Relaxed structures from a DFT study of the etch step (*Ge)GeCl3 → *GeCl + GeCl2(g) (GeCl2 leaving; once the site has reacted with 2 HCl) on Si0.5Ge0.5(100)-(2×1), with one Cl on each dimer atom

They can include metastable forms, forms that only their symmetry keeps from distorting, and reference structures, such as a clean host or a free molecule. Many lattices were held, and may come from another functional. Learned potentials proposed many of the starting structures, and made any amorphous part.

A slab (10 Cl, 28 Ge, 18 H and 28 Si atoms), relaxed in r2SCAN+rVV10 with the first 32 atoms held:
84
Lattice="11.0667 0 0 0 11.0667 0 0 0 25" pbc="T T F"
H 3.596 0.844 6.008
H 9.13 0.837 6.005
H 4.705 1.918 6.013
H 10.255 1.961 6.027
H 0.814 3.578 6.035
H 6.37 3.603 6.013
H 1.926 4.693 6.019
H 7.489 4.716 6.039
H 9.122 6.337 6.039
H 3.593 6.367 6
H 4.722 7.495 6.027
H 10.248 7.492 6.04
H 0.82 9.111 6.042
H 6.348 9.117 6.04
H 1.931 10.231 6.012
H 7.464 10.232 6.009
Ge 2.767 0 6.954
Ge 8.3 0 6.954
Si 0 2.767 6.954
Ge 5.533 2.767 6.954
Ge 2.767 5.533 6.954
Si 8.3 5.533 6.954
Si 0 8.3 6.954
Si 5.533 8.3 6.954
Si 1.383 1.383 8.337
Ge 6.917 1.383 8.337
Si 4.15 4.15 8.337
Ge 9.683 4.15 8.337
Si 1.383 6.917 8.337
Si 6.917 6.917 8.337
Ge 4.15 9.683 8.337
Ge 9.683 9.683 8.337
Si 2.764 2.786 9.672
Si 0.049 5.521 9.695
Ge 5.541 5.516 9.726
Ge 2.745 8.283 9.741
Si 8.252 8.311 9.676
Si 5.548 11.064 9.722
Ge 11.048 0.047 9.758
Ge 8.328 2.732 9.791
Ge 9.655 6.921 10.981
Ge 4.166 1.399 11.066
Si 1.392 4.114 11.07
Si 6.948 4.152 11.088
Si 1.377 9.711 11.055
Si 9.693 1.384 11.244
Ge 4.17 6.923 11.199
Ge 6.911 9.69 11.159
Si 8.269 5.568 12.357
Ge 11.012 8.359 12.387
Si 2.741 11.054 12.368
Si 0.066 2.765 12.493
Ge 5.6 2.807 12.518
Ge 2.728 5.475 12.551
Si 5.535 8.335 12.601
Ge 8.326 11.04 12.707
Ge 9.683 4.215 13.734
Si 1.402 1.297 13.802
Ge 1.247 6.91 13.844
Si 6.956 6.892 13.81
Si 4.027 9.709 13.809
Ge 4.184 4.135 13.976
Si 9.754 9.615 14.021
Ge 6.766 1.301 14.113
H 8.657 3.267 14.355
Ge 3.192 2.214 15.116
Si 10.556 5.955 15.115
Ge 8.82 7.681 15.126
Ge 2.191 8.786 15.058
Si 0.527 10.593 15.098
Si 4.799 0.354 15.175
Si 5.832 5.368 15.179
H 6.903 4.411 15.555
Ge 7.712 1.861 16.348
Cl 9.484 2.912 16.946
Cl 5.053 6.22 16.855
Cl 0.132 5.605 17.018
Cl 8.107 10.914 17
Cl 2.575 2.78 17.113
Cl 2.46 8.294 17.15
Cl 4.833 10.701 17.086
Cl 0.368 11.063 17.075
Cl 8.294 7.771 17.231
Cl 6.183 2.683 17.628

A slab (10 Cl, 28 Ge, 18 H and 28 Si atoms), relaxed in r2SCAN+rVV10 with the first 32 atoms held:
84
Lattice="11.0667 0 0 0 11.0667 0 0 0 25" pbc="T T F"
H 3.596 0.844 6.008
H 9.13 0.837 6.005
H 4.705 1.918 6.013
H 10.255 1.961 6.027
H 0.814 3.578 6.035
H 6.37 3.603 6.013
H 1.926 4.693 6.019
H 7.489 4.716 6.039
H 9.122 6.337 6.039
H 3.593 6.367 6
H 4.722 7.495 6.027
H 10.248 7.492 6.04
H 0.82 9.111 6.042
H 6.348 9.117 6.04
H 1.931 10.231 6.012
H 7.464 10.232 6.009
Ge 2.767 0 6.954
Ge 8.3 0 6.954
Si 0 2.767 6.954
Ge 5.533 2.767 6.954
Ge 2.767 5.533 6.954
Si 8.3 5.533 6.954
Si 0 8.3 6.954
Si 5.533 8.3 6.954
Si 1.383 1.383 8.337
Ge 6.917 1.383 8.337
Si 4.15 4.15 8.337
Ge 9.683 4.15 8.337
Si 1.383 6.917 8.337
Si 6.917 6.917 8.337
Ge 4.15 9.683 8.337
Ge 9.683 9.683 8.337
Si 2.708 2.808 9.652
Si 0.036 5.511 9.713
Ge 5.553 5.53 9.72
Ge 2.749 8.289 9.741
Si 8.274 8.263 9.692
Si 5.542 11.051 9.711
Ge 0.003 0.06 9.758
Ge 8.345 2.743 9.792
Ge 4.071 1.38 10.969
Si 1.35 4.11 11.117
Si 6.944 4.152 11.08
Ge 9.641 6.843 11.069
Si 1.391 9.721 11.066
Ge 6.935 9.662 11.12
Si 9.746 1.426 11.245
Ge 4.168 6.919 11.196
Ge 5.489 2.78 12.321
Si 2.741 0.014 12.403
Ge 11.035 8.355 12.371
Si 8.236 5.472 12.512
Si 0.077 2.766 12.649
Ge 2.712 5.48 12.551
Si 5.56 8.324 12.578
Ge 8.364 11.052 12.577
Ge 6.814 1.397 13.784
Si 4.157 9.794 13.778
Ge 4.186 4.107 13.901
Si 6.931 6.896 13.866
Ge 1.34 7.005 13.858
Si 9.788 9.674 13.932
Si 1.46 1.295 13.958
Ge 9.763 4.271 14.022
H 7.588 2.538 14.437
Ge 2.356 8.867 15.036
Si 5.085 0.427 15.083
Ge 8.78 7.843 15.09
Si 0.556 10.525 15.145
Ge 3.38 2.171 15.151
Si 5.811 5.301 15.161
Si 10.62 6.225 15.196
H 6.828 4.257 15.415
Ge 9.3 3.079 16.165
Cl 8.547 1.078 16.509
Cl 0.28 2.902 16.811
Cl 5.125 5.98 16.95
Cl 5.505 10.868 16.977
Cl 2.891 8.446 17.089
Cl 8.205 8.358 17.116
Cl 0.132 6.183 17.152
Cl 0.309 10.647 17.169
Cl 3.334 2.657 17.27
Cl 8.314 4.253 17.672

A slab (10 Cl, 28 Ge, 18 H and 28 Si atoms), relaxed in r2SCAN+rVV10 with the first 32 atoms held:
84
Lattice="11.0667 0 0 0 11.0667 0 0 0 27.5" pbc="T T F"
H 3.596 0.844 6.008
H 9.13 0.837 6.005
H 4.705 1.918 6.013
H 10.255 1.961 6.027
H 0.814 3.578 6.035
H 6.37 3.603 6.013
H 1.926 4.693 6.019
H 7.489 4.716 6.039
H 9.122 6.337 6.039
H 3.593 6.367 6
H 4.722 7.495 6.027
H 10.248 7.492 6.04
H 0.82 9.111 6.042
H 6.348 9.117 6.04
H 1.931 10.231 6.012
H 7.464 10.232 6.009
Ge 2.767 0 6.954
Ge 8.3 0 6.954
Si 0 2.767 6.954
Ge 5.533 2.767 6.954
Ge 2.767 5.533 6.954
Si 8.3 5.533 6.954
Si 0 8.3 6.954
Si 5.533 8.3 6.954
Si 1.383 1.383 8.337
Ge 6.917 1.383 8.337
Si 4.15 4.15 8.337
Ge 9.683 4.15 8.337
Si 1.383 6.917 8.337
Si 6.917 6.917 8.337
Ge 4.15 9.683 8.337
Ge 9.683 9.683 8.337
Si 2.759 2.794 9.686
Si 0.049 5.516 9.693
Ge 5.53 5.526 9.726
Ge 2.751 8.282 9.739
Si 8.259 8.293 9.669
Si 5.54 11.063 9.714
Ge 11.057 0.048 9.757
Ge 8.326 2.743 9.783
Ge 9.659 6.903 10.987
Ge 4.171 1.4 11.076
Si 1.376 4.121 11.089
Si 6.945 4.168 11.079
Ge 6.879 9.646 11.118
Si 1.394 9.711 11.053
Si 9.701 1.402 11.222
Ge 4.15 6.913 11.216
Si 8.259 5.566 12.372
Ge 11.053 8.327 12.369
Si 2.744 11.06 12.384
Si 0.041 2.789 12.522
Ge 5.63 2.814 12.518
Ge 2.708 5.477 12.593
Si 5.512 8.322 12.618
Ge 8.321 11.001 12.575
Si 1.394 1.311 13.805
Ge 9.682 4.266 13.785
Si 6.947 6.887 13.825
Si 4 9.7 13.843
Ge 1.259 6.942 13.929
Si 9.747 9.615 13.894
Ge 6.758 1.159 13.999
Ge 4.186 4.115 13.984
H 8.751 3.4 14.632
Ge 3.205 2.179 15.133
Ge 8.794 7.774 15.105
Ge 2.138 8.873 15.116
Si 0.419 10.642 15.062
Si 4.843 0.335 15.165
Si 5.805 5.37 15.195
Si 10.522 6.017 15.155
H 6.817 4.391 15.667
Cl 7.972 1.596 15.813
Cl 4.959 6.318 16.799
Cl 11.026 0.104 16.981
Cl 11.021 5.478 17.057
Cl 8.227 8.323 17.12
Cl 5.278 10.824 17.073
Cl 2.59 2.663 17.158
Cl 2.467 8.536 17.23
Ge 6.1 3.054 18.045
Cl 7.862 4.328 18.409
Cl 6.051 1.951 19.928

A slab (8 Cl, 27 Ge, 18 H and 28 Si atoms), relaxed in r2SCAN+rVV10 with the first 32 atoms held:
81
Lattice="11.0667 0 0 0 11.0667 0 0 0 27.5" pbc="T T F"
H 3.596 0.844 6.008
H 9.13 0.837 6.006
H 4.704 1.918 6.013
H 10.255 1.961 6.027
H 0.814 3.578 6.035
H 6.37 3.603 6.013
H 1.926 4.693 6.019
H 7.489 4.716 6.039
H 9.122 6.337 6.039
H 3.593 6.368 6
H 4.722 7.494 6.027
H 10.248 7.492 6.04
H 0.82 9.111 6.042
H 6.348 9.117 6.04
H 1.931 10.231 6.012
H 7.464 10.232 6.009
Ge 2.767 0 6.954
Ge 8.3 0 6.954
Si 0 2.767 6.954
Ge 5.533 2.767 6.954
Ge 2.767 5.533 6.954
Si 8.3 5.533 6.954
Si 0 8.3 6.954
Si 5.533 8.3 6.954
Si 1.383 1.383 8.337
Ge 6.917 1.383 8.337
Si 4.15 4.15 8.337
Ge 9.683 4.15 8.337
Si 1.383 6.917 8.337
Si 6.917 6.917 8.337
Ge 4.15 9.683 8.337
Ge 9.683 9.683 8.337
Si 2.759 2.793 9.685
Si 0.05 5.517 9.693
Ge 5.527 5.53 9.723
Ge 2.749 8.284 9.741
Si 8.257 8.295 9.672
Si 5.537 11.062 9.716
Ge 11.058 0.045 9.759
Ge 8.326 2.744 9.781
Ge 9.664 6.908 10.987
Ge 4.171 1.403 11.076
Si 1.383 4.127 11.091
Si 6.943 4.17 11.068
Ge 6.875 9.645 11.125
Si 1.395 9.71 11.064
Si 9.701 1.401 11.22
Ge 4.148 6.916 11.218
Si 8.259 5.564 12.359
Ge 11.059 8.319 12.384
Si 2.75 11.06 12.392
Si 0.045 2.791 12.514
Ge 5.638 2.814 12.506
Ge 2.717 5.479 12.604
Si 5.508 8.315 12.63
Ge 8.318 11.006 12.574
Si 1.399 1.321 13.805
Ge 9.684 4.27 13.766
Si 6.951 6.867 13.824
Si 9.744 9.622 13.892
Si 4.004 9.702 13.862
Ge 6.766 1.175 13.996
Ge 4.21 4.114 13.98
Ge 1.275 6.946 13.96
H 8.756 3.417 14.632
Ge 3.224 2.183 15.124
Si 10.515 6.016 15.144
Ge 8.793 7.775 15.093
Ge 2.126 8.901 15.135
Si 0.407 10.664 15.057
Si 4.86 0.342 15.165
Si 5.762 5.418 15.236
Cl 7.92 1.683 15.809
H 6.702 4.498 15.927
Cl 4.772 6.553 16.623
Cl 10.995 0.152 16.966
Cl 10.917 5.429 17.062
Cl 8.211 8.283 17.12
Cl 5.289 10.865 17.082
Cl 2.691 2.694 17.164
Cl 2.367 8.622 17.275

A slab (8 Cl, 27 Ge, 18 H and 28 Si atoms), relaxed in r2SCAN+rVV10 with the first 32 atoms held:
81
Lattice="11.0667 0 0 0 11.0667 0 0 0 27.5" pbc="T T F"
H 3.596 0.844 6.008
H 9.13 0.837 6.005
H 4.705 1.918 6.013
H 10.255 1.961 6.027
H 0.814 3.578 6.035
H 6.37 3.603 6.013
H 1.926 4.693 6.019
H 7.489 4.716 6.039
H 9.122 6.337 6.039
H 3.593 6.367 6
H 4.722 7.495 6.027
H 10.248 7.492 6.04
H 0.82 9.111 6.042
H 6.348 9.117 6.04
H 1.931 10.231 6.012
H 7.464 10.232 6.009
Ge 2.767 0 6.954
Ge 8.3 0 6.954
Si 0 2.767 6.954
Ge 5.533 2.767 6.954
Ge 2.767 5.533 6.954
Si 8.3 5.533 6.954
Si 0 8.3 6.954
Si 5.533 8.3 6.954
Si 1.383 1.383 8.337
Ge 6.917 1.383 8.337
Si 4.15 4.15 8.337
Ge 9.683 4.15 8.337
Si 1.383 6.917 8.337
Si 6.917 6.917 8.337
Ge 4.15 9.683 8.337
Ge 9.683 9.683 8.337
Si 2.76 2.793 9.686
Si 0.051 5.517 9.693
Ge 5.527 5.529 9.725
Ge 2.75 8.283 9.74
Si 8.258 8.294 9.67
Si 5.538 11.062 9.717
Ge 11.059 0.046 9.758
Ge 8.327 2.743 9.78
Ge 9.665 6.909 10.986
Ge 4.172 1.404 11.076
Si 1.382 4.127 11.091
Si 6.945 4.17 11.07
Ge 6.877 9.643 11.124
Si 1.397 9.712 11.06
Si 9.701 1.402 11.219
Ge 4.149 6.916 11.218
Si 8.261 5.566 12.358
Ge 11.06 8.324 12.379
Si 2.75 11.062 12.39
Si 0.044 2.792 12.515
Ge 5.639 2.813 12.509
Ge 2.716 5.478 12.603
Si 5.51 8.316 12.629
Ge 8.319 11.004 12.573
Si 1.399 1.322 13.804
Ge 9.685 4.274 13.768
Si 6.95 6.866 13.824
Si 9.745 9.622 13.89
Si 4.004 9.704 13.858
Ge 6.767 1.172 13.998
Ge 4.208 4.115 13.98
Ge 1.277 6.951 13.952
H 8.755 3.419 14.63
Ge 3.222 2.184 15.126
Si 10.519 6.021 15.143
Ge 8.793 7.775 15.089
Ge 2.129 8.901 15.132
Si 0.409 10.663 15.055
Si 4.858 0.344 15.164
Si 5.771 5.408 15.234
Cl 7.937 1.664 15.803
H 6.718 4.474 15.897
Cl 4.8 6.518 16.652
Cl 11.003 0.145 16.966
Cl 10.93 5.446 17.062
Cl 8.216 8.291 17.115
Cl 5.292 10.862 17.079
Cl 2.685 2.695 17.164
Cl 2.387 8.613 17.268
